crystal & symmetry & system & method & remark & formation enthalpy [eV] \\
\hline
rhombohedral TlCu$_2$InCl$_6$ & R$\bar{3}$, No. 148 & He$_{i}^{0}$, 40-atom cell, μ$_i$ = μ$_i$(pure element) & r2SCAN & - & 0.07 \\
tetragonal TiW$_2$Al$_5$ & P4/mmm, No. 123 & Al$_{Ti}^{0}$, 32-atom cell, μ$_i$ = μ$_i$(pure element) & MACE-MPA-0 (machine-learned potential) & - & 0.43 \\
Ga5NAs4 & Imm2 & neutral As vacancy (site 2 of 2), 30-atom cell, from the pure elements & OFR2 & doubtful: it includes the strain energy of another functional's geometry & 2.90 \\
tetragonal Tl$_2$HgSiTe$_4$ & I$\bar{4}$2m, No. 121 & V$_{Hg}^{0}$, 32-atom cell, μ$_i$ = μ$_i$(pure element) & PBEsol & - & 1.46 \\
monoclinic Sn$_6$Ge$_7$Si$_3$ & Pm, No. 6 & Ge$_{Si}^{0}$ (site 2 of 3), 32-atom cell, μ$_i$ = μ$_i$(pure element) & MACE-MPA-0 (machine-learned potential) & - & -0.16 \\
rhombohedral Al$_6$As$_5$Sb & R3, No. 146 & V$_{As}^{0}$ (site 3 of 3), 48-atom cell, μ$_i$ = μ$_i$(pure element) & SevenNet-0 (machine-learned potential) & - & 2.79 \\
Mg2HfPt3 & P-3m1 & neutral Mg vacancy (next to 3 Hf, 3 Mg and 8 Pt), 36-atom cell, from the pure elements & r2SCAN-L & doubtful: it includes the strain energy of another functional's geometry & 2.15 \\
tetragonal BaGaAl & P4/nmm, No. 129 & V$_{Ga}^{0}$, 24-atom cell, μ$_i$ = μ$_i$(pure element) & optB86b-vdW & doubtful: it includes the strain energy of another functional's geometry & 2.05 \\
rhombohedral V$_5$Ga$_2$C$_3$ & R$\bar{3}$m, No. 166 & neutral antisite vanadium on the Ga sublattice, 40-atom cell, μ$_i$ = μ$_i$(pure element) & BEEF-vdW & doubtful: it includes the strain energy of another functional's geometry & 1.08 \\
V3N2 & R-3c & neutral N interstitial, 40-atom cell, V-rich & AM05 & doubtful: it includes the strain energy of another functional's geometry & 2.23 \\
orthorhombic Hf$_2$ZrIrAu$_2$Al$_3$ & Amm2, No. 38 & V$_{Au}^{0}$, 36-atom cell, μ$_i$ = μ$_i$(pure element) & r2SCAN+SOC & doubtful: it includes the strain energy of another functional's geometry & 3.43 \\
rhombohedral BaCoF$_6$ & R$\bar{3}$m, No. 166 & V$_{F}^{0}$, 32-atom cell, μ$_i$ = μ$_i$(pure element) & r2SCAN+rVV10 & doubtful: it includes the strain energy of another functional's geometry & 1.65 \\
monoclinic TaW$_3$S$_7$Se & Cm, No. 8 & W$_{i}^{0}$, 24-atom cell, μ$_i$ = μ$_i$(pure element) & HSE06+D3(BJ) & doubtful: it includes the strain energy of another functional's geometry & 1.11 \\
rhombohedral Bi$_2$AsTe & R$\bar{3}$m, No. 166 & As$_{Bi}^{0}$, 32-atom cell, μ$_i$ = μ$_i$(pure element) & PET-OMat-S (machine-learned potential) & - & 0.42 \\
La5GeSe4 & I4/m & neutral La vacancy (next to 1 Ge and 5 Se), 30-atom cell, from the pure elements & PBEsol & - & 3.07 \\
Ba2AuAg3Sn4 & P-4m2 & neutral Ba vacancy, 30-atom cell, from the pure elements & PBEsol & doubtful: it relaxed to a cell whose proportions differ from the given one's by over 8% & 3.71 \\
triclinic CaSc$_2$Zr$_3$N$_6$ & P$\bar{1}$, No. 2 & H$_{i}^{0}$, 36-atom cell, μ$_i$ = μ$_i$(pure element) & PBEsol & doubtful: it relaxed to a cell whose proportions differ from the given one's by over 8% & 1.09 \\
Ta3Pt & Pm-3n & neutral Ta vacancy, 32-atom cell, Ta-rich & optPBE-vdW & doubtful: it includes the strain energy of another functional's geometry & 1.84 \\
trigonal Sc$_3$Pt$_2$Ag$_3$ & P31m, No. 157 & N$_{i}^{0}$, 24-atom cell, μ$_i$ = μ$_i$(pure element) & MS1 & doubtful: it includes the strain energy of another functional's geometry & 0.18 \\
hexagonal Ca$_5$P$_3$H & P6$_3$/mcm, No. 193 & V$_{P}^{0}$, 36-atom cell, μ$_i$ = μ$_i$(pure element) & PBEsol & - & 4.00 \\
cubic Hf$_6$PtSn & Pm$\bar{3}$, No. 200 & Hf$_{Pt}^{0}$, 32-atom cell, μ$_i$ = μ$_i$(pure element) & PBEsol & - & 3.36 \\
triclinic La$_6$GeAs$_3$S$_2$ & P$\bar{1}$, No. 2 & S$_{i}^{0}$, 36-atom cell, μ$_i$ = μ$_i$(pure element) & r2SCAN & - & -0.56 \\
monoclinic SrCa$_5$Ag$_6$ & P2/m, No. 10 & Sr$_{Ca}^{0}$ (site 2 of 3), 24-atom cell, μ$_i$ = μ$_i$(pure element) & MACE-MPA-0 (machine-learned potential) & - & 0.12 \\
WMoS2Te2 & Pm & neutral S-on-Te antisite (site 4 of 4), 24-atom cell, from the pure elements & HSE06 & doubtful: it includes the strain energy of another functional's geometry & -1.20 \\
FeIr2 & P21/m & neutral Fe vacancy, 24-atom cell, Ir-rich & r2SCAN & doubtful: it includes the strain energy of another functional's geometry & 1.61 \\
monoclinic MgAl$_2$GeN$_4$ & Pm, No. 6 & Ge$_{i}^{0}$, 32-atom cell, μ$_i$ = μ$_i$(pure element) & HSE06 & doubtful: it includes the strain energy of another functional's geometry & 8.61 \\
monoclinic In$_4$Al$_4$P$_3$As$_5$ & Cm, No. 8 & As$_{P}^{0}$ (next to 3 Al and 1 In), 32-atom cell, μ$_i$ = μ$_i$(pure element) & PET-OMat-S (machine-learned potential) & - & 0.15 \\
trigonal NiCu$_2$Zn$_3$ & P$\bar{3}$m1, No. 164 & Cu$_{Zn}^{0}$ (next to 7 Cu and 1 Ni), 36-atom cell, μ$_i$ = μ$_i$(pure element) & r2SCAN-L & doubtful: it includes the strain energy of another functional's geometry & 0.24 \\
Hf2ZrCo4Si4 & Immm & neutral H interstitial, 33-atom cell, from the pure elements & PBEsol & - & -0.09 \\
trigonal Rh$_2$Cu & P$\bar{3}$m1, No. 164 & Cu$_{Rh}^{0}$, Rh-rich limit, 27-atom supercell & r2SCAN+D3(BJ) & - & 0.01 \\
orthorhombic Rb$_2$PbTe$_2$ & Ibam, No. 72 & V$_{Rb}^{0}$, 30-atom cell, μ$_i$ = μ$_i$(pure element) & PBEsol & - & 2.18 \\
rhombohedral Rb$_2$ScInCl$_6$ & R$\bar{3}$, No. 148 & V$_{Rb}^{0}$, 30-atom cell, μ$_i$ = μ$_i$(pure element) & PBEsol & - & 3.83 \\